Computed values

At the DD-PBE0 on HSE06 geometries level, germanium-site mercury (HgGe) in rutile GeO2 (charge -1, spin 1/2, about D2h symmetry, nucleus: Ge with 6 O at 1.85 to 1.90 Å, 3.45 Å from the atom with the most spin, mean of 4 alike) (remark: the isotropic part lacks core polarization) shows an isotropic ⁷³Ge hyperfine constant of 1.94 MHz and a ⁷³Ge axial hyperfine parameter b (defined by A∥ = a + 2b) of -0.15 MHz.
At the r2SCAN on HSE06 geometries level, a carbon-vacancy complex (VGe–CGe) in alpha-Ge (at the measured lattice, charge -3, spin 1/2, about Cs symmetry, nucleus: Ge with 4 Ge at 2.45 to 2.46 Å, 5.81 Å from the atom with the most spin) (remark: the isotropic part lacks core polarization) shows an isotropic ⁷³Ge hyperfine constant of -2.21 MHz and a ⁷³Ge axial hyperfine parameter b (defined by A∥ = a + 2b) of -0.76 MHz.